First-principles data

According to r2SCAN+D3(BJ), MgCdZn2O4 [Pm] has a calculated Eg of 1.15 eV.